Computed values

ErPdSn (Pnma) | PBE | volume 22 A^3/atom
In4La3Pt4 (No. 71) | PBE | theoretical density 10.52 g/cm3 | cohesive energy 4.91 eV per atom | total density of states (TDOS) at EF 0.52 per eV per atom
O5TeY2 (No. 2) | PBE | volume 15 A^3/atom
O5PbSb2Tl2 (No. 44) | HSE06 | theoretical Eg 1.6 eV
ferrous iodide (No. 12) | r²SCAN+U+rVV10 | theoretical density 5.30 g/cm3 | ΔE vs. competing phases -198 meV atom⁻¹ [experiment: FeI2 (P-3m1): density 5.315 g/cm³]
CsF4Ti (No. 53), transition: Néel | r²SCAN+U fit to orders, mean field | mean-field T_N from exchange constants fitted to magnetic orderings 71 K
Na2P3 (C2/m) | r²SCAN+rVV10 | theoretical density 2.13 g/cm3 | cohesive energy 3.00 eV per atom
CoNi2Se4 (No. 12) | r2SCAN | theoretical density 6.96 g/cm3 | total density of states (TDOS) at EF 0.51 per eV per atom
vanadium diiodide (No. 62) | r²SCAN+rVV10 | volume 32 A^3/atom
Ti2Ni3Sn2 (R3m) | r2SCAN | volume 15 A^3/atom
RuO2 (P42/mnm) | r²SCAN+rVV10 | total magnetic moment per atom 0.0 μB/atom
BiLi5Sb2Yb2 (No. 107) | r²SCAN+rVV10 | shear modulus G 29.5 GPa | elastic modulus (E) 70 GPa